DFT results

## orthorhombic chromium dioxide (CrO2) in Pnma
HSE06, harmonic results
ZPE (HSE06): 81.2 meV/atom
minimum phonon frequency over cell-doubling q-points from HSE06 (negative values denote imaginary frequencies): 55 cm⁻¹
maximum phonon frequency (HSE06): 817 cm⁻¹
one-dimensional root-mean-square displacement of oxygen at 0 K (HSE06): 0.0504 Å
average O force constant calculated with the HSE06 hybrid functional: 254 N/m
one-dimensional root-mean-square displacement of oxygen at 298 K (HSE06): 0.068 Å